Calculated properties

formula, system, functional, remark, "EB(Cl 2p3/2) (adsorbate-free surface E_vac = 0, calibrated to one experimental line) [eV]"
pristine monoclinic HfO2(001), "Cl atom (bonded to Hf) of intact adsorbed HfCl4, at a coverage of 0.95/nm²", PBEsol ΔSCF on r²SCAN+rVV10 geometries, "its lab check passed, but had no case like this; the surface is metastable, as it has a lower form; partly dissociated, with a bond stretched by over 18%; a bond of the surface opens", 203.80